First-principles data

We ran r2SCAN+U on Pb8Ti8O23 [Pm] and found that its E_form is -2.5 eV atom⁻¹.

When Ag2CuSbS4 [I-42m, no. 121] is calculated with DFT (r2SCAN), the shear elastic modulus is 18 GPa and the Young's modulus of elasticity is 48 GPa.